{"formula": "4H-carborundum", "sg": "P6_3mc", "case": "Mg_Si–Si_C center, 4H polytype, charge +1, spin 1/2, on the hexagonal site of Si and the quasi-cubic site of C, about Cs symmetry, nucleus: Si with 3 C at 1.86 to 1.89 Å and 1 Si at 2.47 Å, 2.47 Å from the atom with the most spin, mean of 2 alike", "xc": "DD-PBE0 on HSE06 geometries", "remark": "this charge is never the stable one; the isotropic part lacks core polarization", "²⁹Si Fermi contact term [MHz]": -100, "axial component b of the ²⁹Si hyperfine tensor (A∥ = a + 2b) [MHz]": -22.5}